First-principles data

Si0.5Ge0.5(100)-(2×1), with one H on each dimer atom versus amorphous SiO2 with 4.1 OH per nm², initial uptake of AsH3 with no inhibitor, precursor partial pressure 10 Pa by transition-state theory on HSE06-D3(BJ)//r2SCAN+rVV10 (no better than guessing on published processes) (remark: r2SCAN+rVV10 missed its lab check on sticking probabilities; first steps on ideal surfaces, not a film's selectivity; one patch of a glass that a learned potential made; the limits are for a further step that takes 1 s or no time; the slab has a lower form; this approach missed its lab check on selectivity) => lower bound on log10 of the ratio of the uptake rate on H-terminated SiGe to that on SiO2 at 400 °C 1.7, lower bound on log10 of the ratio of the uptake rate on H-terminated SiGe to that on SiO2 at 500 °C 1.3, lower bound on log10 of the ratio of the uptake rate on H-terminated SiGe to that on SiO2 at 600 °C 0.9, upper bound on the difference in log10 uptake rate at 400 °C (H-terminated SiGe minus SiO2) 6.3, upper bound on the difference in log10 uptake rate at 500 °C (H-terminated SiGe minus SiO2) 5.2, upper bound on the difference in log10 uptake rate at 600 °C (H-terminated SiGe minus SiO2) 4.4